MoSe2, 2D sheet, cell parameters taken from MoS2 / AM05 / electron affinity χ: 3.7 eV
CoAg3F6 [R-3] / PBE+U / formation energy: -1.6 eV/atom